Simulation summary

Crystal  Case  Theory  Remark  Result
amorphous mixed oxide of indium, gallium and zinc in the atomic proportions 2:3:1  Zn atom (bonded to 3 O; to 4 O without the defect; 1.77 Å from the defect) at an O vacancy (charge 0; the missing O was bonded to 2 Ga and 1 Zn; nearest metals Ga at 1.5 Å, Zn at 1.8 Å, In at 2.5 Å, Ga at 3.0 Å and Zn at 3.2 Å)  HSE06 on r2SCAN geometries  such values missed their lab check; a learned potential made the glass; the sign means little, as η is near 1  quadrupole coupling C_Q of ⁶⁷Zn -16.9 MHz
amorphous In-Zn-O with In:Zn = 1:3  Zn atom (neighbours O at 2.00, 2.02 and 2.08 Å; H at 1.62 Å; nearest metal Zn at 2.68 Å; 1.62 Å from the defect) at an O vacancy with one H 3.0 Å away (charge -1; as H on metal; the missing O was bonded to 1 In and 3 Zn; the metals nearest to the vacant site are Zn at 1.4 Å, Zn at 1.5 Å, In at 2.1 Å, Zn at 2.5 Å and Zn at 3.2 Å)  r2SCAN  such values missed their lab check; a learned potential made the glass; it may ionize in a larger cell; metals trap two of the electrons, and in HSE06 such forms are almost never as stable as charge +1  quadrupole coupling C_Q of ⁶⁷Zn 28.2 MHz; field-gradient asymmetry η 0.30
amorphous Ga-Zn-O with Ga:Zn = 1:2  Zn atom (bonded to 4 O; 2.59 Å from the defect) at interstitial H (charge +1; as a hydroxyl; nearest metals Ga at 2.5 Å, Zn at 2.6 Å, Zn at 2.7 Å, Ga at 2.8 Å and Zn at 3.0 Å)  HSE06 on r2SCAN geometries  such values missed their lab check; a learned potential made the glass; includes a lasting rearrangement of the glass  quadrupole coupling C_Q of ⁶⁷Zn 33.1 MHz
amorphous mixed oxide of indium, gallium and zinc in the atomic proportions 2:1:2  Zn atom (bonded to 4 O; 3.25 Å from the defect) at an O vacancy with one H 2.3 Å away (charge -1; as H on metal; the missing O was bonded to 2 In and 1 Zn; the metals nearest to the vacant site are In at 1.6 Å, In at 1.8 Å, Zn at 2.3 Å, Zn at 2.8 Å and Zn at 3.3 Å)  HSE06 on r2SCAN geometries  such values missed their lab check; a learned potential made the glass; metals trap two of the electrons, and in HSE06 such forms are almost never as stable as charge +1; the sign means little, as η is near 1  quadrupole coupling C_Q of ⁶⁷Zn -20.0 MHz
amorphous In-Zn oxide (In:Zn = 1:1)  Zn atom (bonded to 4 O at 1.90 to 2.03 Å) (the lower in coupling of 2 such), defect-free, quenched sample 5  HSE06 on r2SCAN geometries  such values missed their lab check; a learned potential made the glass  quadrupole coupling C_Q of ⁶⁷Zn 18.5 MHz
amorphous Ga-Zn-O with Ga:Zn = 2:1  Zn atom (bonded to 4 O at 1.91 to 1.97 Å), pristine, quenched model 3  HSE06 on r2SCAN geometries  such values missed their lab check; a learned potential made the glass  quadrupole coupling C_Q of ⁶⁷Zn 18.7 MHz
amorphous In-Ga-Zn oxide (In:Ga:Zn = 1:1:2)  Zn atom (neighbours O at 1.96, 2.00 and 2.01 Å; H at 1.60 Å; nearest metal Zn at 2.73 Å; 1.6 Å from the defect) at an O vacancy holding one H (charge -1; as H on metal; the missing O was bonded to 1 Ga and 2 Zn; nearest metals Zn at 1.6 Å, Ga at 1.7 Å, Zn at 2.1 Å, Zn at 3.2 Å and Ga at 3.3 Å)  HSE06 on r2SCAN geometries  such values missed their lab check; a learned potential made the glass; it may ionize in a larger cell; metals trap two of the electrons, and in HSE06 such forms are almost never as stable as charge +1  quadrupole coupling C_Q of ⁶⁷Zn -20.2 MHz; field-gradient asymmetry η 0.63
amorphous In-Zn-O with In:Zn = 1:2  Zn atom (bonded to 4 O; 2.29 Å from the defect) at an O vacancy with two H 4.1 and 4.2 Å away (charge 0; as two H on metals; the missing O was bonded to 4 In; the metals nearest to the vacant site are In at 2.3 Å, In at 2.6 Å, In at 2.6 Å, In at 2.8 Å and Zn at 3.0 Å)  HSE06 on r2SCAN geometries  such values missed their lab check; a learned potential made the glass; the sign means little, as η is near 1  quadrupole coupling C_Q of ⁶⁷Zn -24.9 MHz
amorphous In-Zn oxide (In:Zn = 5:1)  Zn atom (bonded to 4 O at 1.93 to 1.98 Å), defect-free, quenched sample 7  HSE06 on r2SCAN geometries  such values missed their lab check; a learned potential made the glass  quadrupole coupling C_Q of ⁶⁷Zn 12.1 MHz
a-InGaZnO4  Zn atom (bonded to 4 O; 3.24 Å from the defect) at an O vacancy with one H 3.4 Å away (charge -1; as H on metal; the missing O was bonded to 3 In and 1 Ga; the metals nearest to the vacant site are Ga at 1.5 Å, Zn at 1.9 Å, Ga at 2.2 Å, Zn at 3.2 Å and Ga at 3.3 Å)  r2SCAN  such values missed their lab check; a learned potential made the glass; metals trap two of the electrons, and in HSE06 such forms are almost never as stable as charge +1  quadrupole coupling C_Q of ⁶⁷Zn 30.6 MHz; field-gradient asymmetry η 0.29
amorphous mixed oxide of indium, gallium and zinc in the atomic proportions 3:1:1  Zn atom (bonded to 4 O; 2.42 Å from the defect) at an O vacancy with one H 2.7 Å away (charge -1; as H on metal; the missing O was bonded to 2 In and 1 Ga; the metals nearest to the vacant site are In at 1.5 Å, Ga at 1.7 Å, In at 2.9 Å, Zn at 3.2 Å and In at 3.3 Å)  r2SCAN  such values missed their lab check; a learned potential made the glass; metals trap two of the electrons, and in HSE06 such forms are almost never as stable as charge +1; includes a lasting rearrangement of the glass; the sign means little, as η is near 1  quadrupole coupling C_Q of ⁶⁷Zn 17.8 MHz; field-gradient asymmetry η 0.96
amorphous mixed oxide of indium, gallium and zinc in the atomic proportions 2:1:3  Zn atom (bonded to 4 O; 3.13 Å from the defect) at an O vacancy holding one H (charge -1; as H on metal; the missing O was bonded to 1 In, 1 Ga and 1 Zn; nearest metals Zn at 1.7 Å, Ga at 1.7 Å, In at 2.3 Å, In at 2.8 Å and Zn at 3.2 Å)  r2SCAN  such values missed their lab check; a learned potential made the glass; it may ionize in a larger cell; metals trap two of the electrons, and in HSE06 such forms are almost never as stable as charge +1  quadrupole coupling C_Q of ⁶⁷Zn 28.4 MHz; field-gradient asymmetry η 0.43